Al₂B₂P₃As in P3m1
functional: BEEF-vdW
incompressibility: 96 GPa

BaPtZn₂Si in I4mm
functional: PET-OMat-S (machine-learned potential)
incompressibility: 68 GPa

CaZrP2O8 in C2/m
functional: DFT (PBEsol)
incompressibility: 67 GPa

Li2ZrCl6 in R-3
functional: rVV10
incompressibility: 20 GPa

Ca₂Au₂AsBi in P3m1
functional: DFT (PBEsol)
incompressibility: 64 GPa

MgZnIn2F6 in Fm-3m
functional: PET-MAD-S 1.6 (machine-learned potential)
incompressibility: 80 GPa

Cu₂Rh₃Al₅ in P4/mmm
functional: MACE-MPA-0 (machine-learned potential)
incompressibility: 162 GPa

TiCoSi in P63mc
functional: PET-OMat-S (machine-learned potential)
incompressibility: 159 GPa

MnGaAl in P4₂/mmc
functional: SevenNet-l3i5 (machine-learned potential)
incompressibility: 102 GPa

K₃AlGa₂Sb₃H₃ in Cm
functional: MACE-MPA-0+D3(BJ) (machine-learned potential)
incompressibility: 27 GPa

TiMoGeC₃ in P3m1
functional: DFT (PBEsol)
incompressibility: 188 GPa

Ti₄LiAg in P4/mmm
functional: MACE-MPA-0 (machine-learned potential)
incompressibility: 68 GPa